Calculated properties

amorphous InGaZnO4 of low density (5.53 g/cm³), O atom (neighbours Zn at 1.95 Å (which has 4 O), Zn at 1.95 Å (5 O), In at 2.04 Å (5 O); 2.46 Å from the defect) at interstitial H (charge -1; as H on metal; nearest metals In at 1.7 Å, Zn at 2.7 Å, In at 2.7 Å, Zn at 3.9 Å and Ga at 3.9 Å) by LAK ΔSCF on r2SCAN geometries (remark: not checked against measurements; a learned potential made the glass; usually not the lowest form at this charge; includes a lasting rearrangement of the glass; without the cell's charged background, about 0.2 eV higher per unit of positive charge) → O 1s XPS binding energy shift vs. the mean over O atoms in the defect-free film -0.90 eV
diamond cubic Si (Fd-3m), Mg_i defect, total magnetization (μB): 1 for q = +1, 0 for q = 0 by HSE06 (remark: depends on the cell's size; such energies were too low in their lab check) → vertical emission energy for radiative hole capture at charge state 0 1.10 eV, vertical photoionisation energy for hole release from charge state +1 1.10 eV
amorphous SiO2 of ordinary density, built by bond switching, one H2 molecule, at one cell's bottleneck, in a ring of 7 Si and 7 O atoms, centred 2.39 Å from the nearest atom of the undisturbed glass, closest contact H to O 2.39 Å by r2SCAN+rVV10 (remark: this method missed its lab check on average over such films; the glass is a bond-switching model) → ETS − E_gas for permeation (TS: highest point of the easiest path through the glass, gas: free-gas reference state) 0.17 eV, diffusion activation energy ED (maximum along the most favourable pathway through the glass, measured from the most stable site) 0.31 eV, ZPE correction to the permeation barrier 0.09 eV
amorphous In-Ga-Zn oxide (In:Ga:Zn = 3:1:2), O atom (bonded to 3 In and 1 Ga; 3.74 Å from the defect) at interstitial H (charge -1; as a hydroxyl; nearest metals In at 2.3 Å, In at 2.4 Å, In at 2.4 Å, In at 2.8 Å and In at 2.9 Å) by HSE06 on r2SCAN geometries (remark: such values missed their lab check; a learned potential made the glass; it may ionize in a larger cell; metals trap two of the electrons, and in HSE06 such forms are almost never as stable as charge +1) → ¹⁷O NMR quadrupolar coupling parameter C_Q -3.04 MHz
substrate-free HfO2 film 5 cation layers thick, cut parallel to the (111) plane of the non-polar Pbcn crystal, indexed with a = 4.9 Å, b = 5.7 Å, c = 5.2 Å, clean slab biaxially strained by -3% by LDA on r2SCAN+rVV10 geometries (remark: not checked against measurements) → energy of the equally strained parent crystal relative to the unstrained bulk monoclinic (P21/c) phase 213.4 meV per cation
thermal ALD of Mo on Mo(110) from MoBr4, then HCOOH, doses: 10 Pa for 2 s then 100 Pa for 10 s, with 5 s purges by a mean-field microkinetic model on r2SCAN+rVV10//rev-vdW-DF2 (worse than guessing on published processes) (remark: this model missed its lab check; no growth of Mo, with solid MoBr2 favoured; that may be false, as this functional puts deposition too far uphill) → net growth per cycle (GPC) of Mo at 100 °C 0.00 atoms/nm², net growth per cycle (GPC) of Mo at 200 °C 0.00 atoms/nm², net growth per cycle (GPC) of Mo at 300 °C 0.00 atoms/nm², net growth per cycle (GPC) of Mo at 400 °C 0.00 atoms/nm²
GaN (wurtzite), Lu content 16.7% of cation sites, (0001)-oriented film at -3% biaxial strain, single Ga40Lu8N48 special quasirandom structure, lowest unconstrained polarization-switching path found for 48 formula units by r2SCAN+rVV10 (remark: not checked against measurements) → polarisation switching barrier 111.8 meV per formula unit
CuCl⁻ + NH3 channel of dissociative attachment to CuCl(NH3) in the gas phase by r2SCAN-D4//ωB97X-D3(BJ) (remark: not checked against measurements) → thermochemical threshold Eth(0 K) 0.40 eV
interstitial Co atom in organosilicate glass (SiCOH) with CH3:Si = 1:1, charge state q = -1, electron chemical potential at midgap, average over the cells' most stable sites by DD-PBE0 on r2SCAN geometries (remark: not checked against measurements; the glass is a bond-switching model) → insertion energy relative to an isolated Co atom 2.20 eV
NbAl3 (I4/mmm), O trapped at a vacancy of Al, the lowest of the inequivalent Al sites, O next to 4 Al and 1 Nb by r2SCAN (remark: rough, from a coarse k-mesh) → trace of the relaxation volume tensor 3.2 Å^3
gas-phase dissociative electron attachment e⁻ + GaMeF → GaMe + F⁻ by PBE0-D3(BJ)//ωB97X-D3(BJ) (remark: not checked against measurements) → thermochemical threshold Eth(0 K) 0.79 eV
β-Si3N4(0001) surface terminated with 6.0 OH nm⁻² and 6.0 NH nm⁻², bis(ethylcyclopentadienyl)ruthenium adsorbed on a full inhibitor layer of bis(dimethylamino)dimethylsilane (bound by SiMe2(NMe2)2 + H* → SiC4H12N* + C2H7N; 2.0 per nm²), less one molecule per cell,, 1.50 nm² surface unit cell by transition-state theory on r2SCAN+rVV10 (remark: not checked against measurements; the slab has a lower form; with estimated vibrations) → Arrhenius Ea for molecular desorption at 250 °C 1.03 eV, log10 A (s⁻¹), molecular desorption, 250 °C 18.2, log10 k_des (k_des in s⁻¹) for desorption of the intact molecule at 150 °C 5.9, log10 k_des (k_des in s⁻¹) for desorption of the intact molecule at 250 °C 8.3, log10 k_des (k_des in s⁻¹) for desorption of the intact molecule at 350 °C 9.9
gaseous W(C6H6)⁻, doublet, anion of: (benzene)tungsten by ωB97X-D3(BJ) (remark: a ground state's spin is unsure) → centre-to-ligand W–C distance 2.193 Å
isolated system of one neutral argon atom and one neutral copper atom, lowest-energy electronic solution found, classical scattering integral over the repulsive part of the pair potential, energy as ECM by scalar-relativistic Hartree-Fock (remark: not checked against measurements) → momentum-transfer cross section at 100 eV 3.18 Å², momentum-transfer cross section at 300 eV 1.86 Å², momentum-transfer cross section at 1000 eV 0.988 Å², momentum-transfer cross section at 3000 eV 0.476 Å²
gas-phase reaction AlCl3 → AlCl2 + Cl by RPBE//PBE0-D3(BJ) (remark: not checked against measurements) → molar enthalpy of reaction at 298 K 439.5 kJ mol⁻¹
gaseous AsH2(OSiMe3)⁺, doublet, cation of: (trimethylsiloxy)arsine by ωB97X-D3(BJ) → energy of zero-point vibrations 3.596 eV